DFT results

GGA-PBEsol run on SbTi₆Zn (Pm-3), (100)-oriented surface finished: surface energy σ = 1.88 J/m^2
r²SCAN+rVV10 run on BiLiO₂ (Ibam), (010)-oriented surface finished: ionization potential (IP) = 5.12 eV
HSE06 run on Ag₃Cu₃P₂S₈ (P1) finished: formation energy per atom = -0.34 eV/atom
r²SCAN run on Al₂Ba₂F₁₁K (I4/mmm), (103)-oriented surface finished: surface energy σ = 0.43 J/m^2
r²SCAN run on Ca3TlN (Pm-3m) finished: cell volume per atom = 23.7 Å³/atom
r²SCAN run on OY₃Zr (Pm-3m) finished: ρ = 5.32 g/cc, decomposition energy (negative if stable) = 127 meV atom⁻¹, cohesive energy Ec = 5.34 eV/atom, N(EF) = 0.73 per eV per atom
r²SCAN run on K2ZnGeSe4 (I-42m) finished: cell volume per atom = 26.4 Å³/atom
r²SCAN run on Lu₂MnS₄ (Fd-3m) finished: ρ = 5.47 g/cc, decomposition energy (negative if stable) = -5 meV atom⁻¹, cohesive energy Ec = 5.37 eV/atom [lab value: density 5.44 g/cm³ (spinel)]